First-principles data

optB88-vdW//rev-vdW-DF2 predicts that AlF + H → Al + HF (all species adsorbed on Rh(211)) (remark: the same calculation in rev-vdW-DF2 missed its lab check) has an E_act vs. separately adsorbed reactants of 1.92 eV. rev-vdW-DF2 predicts that the reaction Ru(Me-amd)* + O* → Ru(CH3NC(CH3)NCH2)* + OH* on Ru(0001) (Me-amd: N,N'-dimethylacetamidinate) (remark: this method missed its lab check; the barrier may be too low, as DFT didn't follow the whole path) has an E_act vs. separately adsorbed reactants of 1.67 eV.